DFT results

AgAl3As2Se2 [P-4m2] by r²SCAN → magnetic moment per atom 0.0 Bohr magnetons per atom
TiCuSn [P63mc] by r²SCAN (remark: the magnetic order is undecided) → magnetic moment per atom 0.0 Bohr magnetons per atom
L21 Pd2MnIn by r²SCAN (remark: the magnetic order is undecided) → magnetic moment per atom 1.1 Bohr magnetons per atom
SnVO(PO4) [P-1] by r2SCAN+U → magnetic moment per atom 0.0 Bohr magnetons per atom
Dy4CoCd [F-43m] by r²SCAN (remark: 4f moments left out) → magnetic moment per atom 0.0 Bohr magnetons per atom
Fe3Ir13 [Im-3m] by r²SCAN (remark: the magnetic order is undecided) → magnetic moment per atom 0.2 Bohr magnetons per atom
β-PbO2 by r²SCAN → magnetic moment per atom 0.0 Bohr magnetons per atom
CaGeO3 wollastonite by HSE → magnetic moment per atom 0.0 Bohr magnetons per atom
Nb2Mn [I4/mmm] by r²SCAN → magnetic moment per atom 0.0 Bohr magnetons per atom
LiCo(PO4)(OH) [P-1] by r²SCAN → magnetic moment per atom 0.0 Bohr magnetons per atom
HfSe2S [P21/m] by optB86b-vdW → magnetic moment per atom 0.0 Bohr magnetons per atom
PbSc3N2 [P63/mmc] by GGA-PBEsol → magnetic moment per atom 0.0 Bohr magnetons per atom
NaY(PO4)F [C2/m] by r²SCAN → magnetic moment per atom 0.0 Bohr magnetons per atom
Sc5As4Te [R-3m] by r²SCAN → magnetic moment per atom 0.0 Bohr magnetons per atom
Nb5Ge4 [Pnma] by r²SCAN → magnetic moment per atom 0.0 Bohr magnetons per atom
monoclinic Sr2SiO4 by r²SCAN → magnetic moment per atom 0.0 Bohr magnetons per atom